DFT results

Crystal & Functional & TS C···O distance (bond cleavage) [Å] & ν_imag of the transition state (magnitude, slab frozen) [cm^-1] & Q_ads^TS (Bader, net) [e] & Zero-point vibrational energy correction to the forward reaction barrier [eV] \\
\hline
*CCCHCO → *CCHCC + *O over Cu(111) & rev-vdW-DF2 & 2.09 & 341 & -1.63 & -0.06 \\
surface reaction CH2OH(a) → CH2(a) + OH(a) on NiSi(010) terminated by both Ni and Si atoms (cell with b < a < c) & rev-vdW-DF2 & 2.03 & 378 & -1.17 & -0.09 \\
the reaction CHOH* → CH* + OH* on Co/Si-terminated CoSi(100) & rev-vdW-DF2 & 1.89 & 427 & -1.31 & -0.06 \\
the reaction CHOH* → CH* + OH* on Al/Rh-terminated RhAl(110) & rev-vdW-DF2 & 2.01 & 247 & -0.92 & -0.09 \\